DFT results

crystal & case & functional & remark & result \\
\hline
HCO adsorbed on the (111) face of rhodium with an existing adlayer of 1.9 EtCp/nm² & 1.57 nm² of surface per periodic cell & RPBE//rev-vdW-DF2 & the same calculation in rev-vdW-DF2 missed its lab check on clean surfaces & formation energy (against CH4(g), H2O(g) and H2(g)) 2.04 eV \\
an O vacancy near the interface of Al2SiO5 on GaN(0001) & 1.1 Å into the amorphous Al2SiO5 from interface 2, the N face, (000-1), of GaN against Al2SiO5, at a site bonded to 2 Al + 1 Si, Fermi level at the VBM of GaN, against O2 molecules & HSE & one site in one model; a lower structure may be missing; not checked against measurements & formation energy (charge +2) 0.59 eV \\
interstitial H near the Si(001)/Si$_{3}$N$_{4}$ interface & 0.4 Å from interface 1 on the amorphous Si$_{3}$N$_{4}$ side, Fermi level at the Si VBM, H$_{2}$ molecules as reference, 1 N neighbours (q = +1), 1 Si neighbours (q = -1) & HISS & one site in one model; its rebonding leaves an atom further out short of a bond; not checked against measurements & formation energy (charge 0) 1.31 eV \\
SiBrI on Si-terminated ZrSi$_{2}$(021) (cell axes c < a < b) & - & optB88-vdW//rev-vdW-DF2 & the same calculation in rev-vdW-DF2 missed its lab check & formation energy (against HBr(g), SiH4(g), HI(g) and H2(g)) -2.60 eV \\
F on O's site in amorphous In-Ga-Zn oxide (In:Ga:Zn = 4:1:1) & at an O site originally bonded to In at 2.08 Å, In at 2.12 Å, In at 2.13 Å, Fermi level at the conduction band minimum, against ½F2 and ½O2 & HISS & a learned potential made the glass; not checked against measurements; one site in one model; includes a lasting rearrangement of the glass & formation energy (charge +1) -1.12 eV \\
C on Hf's site near the interface of amorphous HfO2 on amorphous InGaZn4O7 & 1.2 Å into the amorphous HfO2 from interface 1, at a site bonded to 5 O, Fermi level at the VBM of amorphous InGaZn4O7, against graphite and hcp Hf & HISS & one site in one model; a hybrid's energy for a metal is a doubtful reference; not checked against measurements & formation energy (charge 0) 7.15 eV \\
near-interface Si vacancy at pseudomorphic Ge on Si(001) & 3.4 Å into the Si from interface 1, at a site bonded to 4 Si, Fermi level at the VBM of Ge, against Si & r²SCAN & one site in one model; not checked against measurements & formation energy (charge 0) 3.87 eV; formation energy (charge -2) 3.22 eV \\
Ga on As's site near the interface of HfO2 on GaAs(110) & 5.2 Å into the GaAs from interface 1, the upper (110) face of GaAs against HfO2, at a site bonded to 4 Ga, Fermi level at the VBM of GaAs, against α-Ga and grey As & HSE & one site in one model; a hybrid's energy for a metal is a doubtful reference; not checked against measurements & formation energy (charge +1) 2.56 eV; formation energy (charge 0) 2.60 eV; formation energy (charge -1) 3.06 eV; formation energy (charge -2) 3.70 eV \\
H interstitial near the SiO$_{2}$/GaN(1-100) interface & 3.3 Å into the amorphous SiO2 from interface 1, bonded to 1 O at charge +1, bonded to 1 Si at charge -1, Fermi level at the VBM of GaN, against H2 molecules & HISS & one site in one model; its depth differs with its charge; not checked against measurements & formation energy (charge +1) -2.72 eV \\
an interstitial O2 molecule in amorphous In-Ga-Zn oxide (In:Ga:Zn = 1:3:2) & at a site beside a void where it rests at charge 0 as a triplet O2 molecule, with O bonded to no metal, and O bonded to no metal, Fermi level at the conduction band minimum, against O2 gas & HSE & a learned potential made the glass; not checked against measurements, and a related check on crystals missed; without dispersion; one site in one model & formation energy (charge -1) 0.03 eV \\
W on Hf's site near the interface of amorphous HfO2 on monolayer WSe2 & 3.4 Å into the amorphous HfO2 from interface 1, at a site bonded to 6 O, Fermi level at the VBM of monolayer WSe2, against bcc W and hcp Hf & r²SCAN+rVV10 & one site in one model; not checked against measurements & formation energy (charge +2) 4.44 eV; formation energy (charge +1) 4.86 eV; formation energy (charge 0) 5.94 eV; formation energy (charge -1) 7.67 eV \\
oxygen vacancy in amorphous indium–tungsten–zinc oxide (In:W:Zn atomic ratio 3:1:2) & mean over sites, E$_{F}$ = E$_{CBM}$, vs. ½O$_{2}$ & HISS & a learned potential made the glass; not checked against measurements; single trapped electrons weren't searched, and may be lower in hybrids; some of its traps are shallow in r2SCAN, and may ionise in a larger cell; at some sites another trap is over 1 eV lower & formation energy (charge 0) 3.73 eV \\